{"compound": "Al1 Ti3 Zr2", "space_group": "R3̄m", "method": "SevenNet-0 (machine-learned potential)", "bulk modulus B [GPa]": 98}
{"compound": "ordered Mg₀.₅Hg₀.₅Te", "space_group": "P3m1", "method": "WC", "enthalpy of formation [eV per atom]": -0.49}
{"compound": "Ba2 Br1 Cu1 O2", "space_group": "R3̄m", "method": "PBEsol", "enthalpy of formation [eV per atom]": -2.14}
{"compound": "Cl4 Na1 O1 V1", "space_group": "C2", "method": "r²SCAN+D3(BJ)", "lowest q = 0 optical phonon frequency ν_opt (minus sign if imaginary) [cm-1]": 13.30, "mean electronic dielectric constant ε∞": 4.169, "directionally averaged long-wavelength refractive index": 2.042}